Simulation summary

At the r²SCAN+rVV10 level, C10H11NO3S (P-1) shows a distance between the nearest carbon and hydrogen atoms of 1.08 angstrom, a distance between the nearest carbon and nitrogen atoms of 1.30 angstrom, a distance between the nearest carbon and oxygen atoms of 1.31 angstrom, a shortest C–C bond length of 1.38 angstrom and a distance between the nearest oxygen and sulfur atoms of 1.44 angstrom.
At the DFT (r2SCAN) level, Hf3Mo2Pd (Cmmm) shows an average volume of hafnium atoms by Bader partitioning of 14.6 Å^3, an average volume of molybdenum atoms by Bader partitioning of 21.3 Å^3 and an average volume of palladium atoms by Bader partitioning of 21.9 Å^3.
According to DFT (r2SCAN), Pt6InSb (P4/mmm) has a distance between the nearest platinum and indium atoms of 2.85 angstrom, a shortest Pt–Pt bond length of 2.85 angstrom and a distance between the nearest platinum and antimony atoms of 2.85 angstrom.
At the r²SCAN+U shifted to the HSE06 gap level, mariinskite (BeCr2O4) shows a direct optical absorption onset E_onset at 1 μm⁻¹ of 4.76 eV, a calculated absorption onset relative to the band gap of 0.20 eV, a direct optical absorption onset E_onset at 10 μm⁻¹ of 4.92 eV, an optical absorption coefficient for vertical transitions at a wavelength of 589 nm of 0.00 per μm and an ideal solar cell efficiency η (thickness L = 0.5 μm, direct absorption) of 0.0 %.